Computed values

RPBE ΔSCF on r2SCAN+rVV10 geometries run on Mo(110), with half a layer of O in threefold hollows (2×1), surface Mo atom (bonded to O and 10 Mo, and to N of the adsorbate; 1.0 Å below the adsorbate-free surface's top heavy atom) beside reacted N2O (split into N2 (on Mo) and O (on Mo)), coverage 0.89 per nm² (remark: other products may be lower) finished: core-level Mo 3d5/2 binding energy (from the Fermi level, calibrated to one measured line) = 228.02 eV, core-level Mo 3d5/2 binding-energy shift (relative to the substrate's own line) = 0.12 eV